Ti₂V₃Si₄ (titanium vanadium silicide) (space group #14) by DFT (r2SCAN) => g(E_F) 0.45 per eV per atom
Sn₅Sb₄Se (space group #139) by r2SCAN+rVV10 => ⟨V_Bader⟩(Sn) 25.0 Å^3, ⟨V_Bader⟩(Sb) 31.3 Å^3, ⟨V_Bader⟩(Se) 30.1 Å^3
Zr₅BBi₃ (space group #193) by DFT (r2SCAN) => lightness in the CIE L*a*b* color space 78, CIELAB a* -2, b* (CIELAB color) 6, chroma in the CIE L*a*b* colour space 6
wurtzite-stannite HgCu₂SiSe₄ by DFT (r2SCAN) => hole effective mass along [100] 0.44 m_0, m_h* along b 1.5 m_0, m_h* along c 1.6 m_0
perovskite-type Rh₃HoB by DFT (r2SCAN) => g(E_F) 0.62 per eV per atom
Y-Mg-Zn compound Y₅MgZn₆ (space group #71) by DFT (r2SCAN) => mean Bader charge on yttrium atoms 1.47 e, mean Bader charge on magnesium atoms 1.48 e, mean Bader charge on zinc atoms -1.47 e
Ce₂HCl₃ (space group #12) by hybrid DFT (HSE06) => theoretical VBM–CBM gap 0.0 eV
Zr₃TeI₇ (space group #156) by hybrid DFT (HSE06) => theoretical VBM–CBM gap 1.1 eV
BaMnV₂O₈ (barium manganese vanadium oxide) (space group #12) by r2SCAN+U => average on-site plus induced spin moment μ_s per Mn 3 μ_B
BiK₂HCl₆ (space group #1) by r2SCAN shifted to the HSE06 gap + SOC => E_onset (direct absorption, α = 1/μm) 3.92 eV, theoretical optical absorption onset relative to E_g 0.03 eV, E_onset (direct absorption, α = 10/μm) 3.97 eV, direct optical absorption coefficient α at λ = 589 nm 0.00 per μm, ideal solar cell efficiency η (thickness L = 0.5 μm, direct absorption) 0.1 %
SrAuZn2Ge (space group I4mm) by DFT (r2SCAN) => ε′(633 nm) 7.3, ε_2 at 633 nm 18
Mn₅As (manganese arsenide) (space group #12) by DFT (r2SCAN) => formation enthalpy -0.1 eV atom⁻¹
(VO)₃(AsO₄)₂·2H₂O (space group #2) by r2SCAN+U => mean Bader charge on vanadium atoms 2.23 e, mean Bader charge on hydrogen atoms 0.64 e, mean Bader charge on arsenic atoms 2.87 e, mean Bader charge on oxygen atoms -1.15 e
In₂Nb₄CN (space group #164) by DFT (r2SCAN) => minimum Nb–N interatomic distance 2.17 angstrom, minimum Nb–C interatomic distance 2.19 angstrom, minimum Nb–In interatomic distance 3.03 angstrom
CsNpSe2F (space group P21/m) by r2SCAN+rVV10 => minimum Np–F interatomic distance 2.11 angstrom, minimum Np–Se interatomic distance 2.80 angstrom, minimum Cs–F interatomic distance 2.90 angstrom
Lu₂FeC₄ (lutetium iron carbide) (space group #72) by DFT (r2SCAN) => electric field gradient V_zz at Lu 11.1 ×10²¹ V/m², η of the EFG at Lu 0.17, magnitude of the Lu quadrupole coupling constant 936 MHz, maximum lutetium nuclear quadrupole resonance (NQR) frequency 200 MHz, electric field gradient V_zz at Fe -7.84 ×10²¹ V/m², η of the EFG at Fe 0.44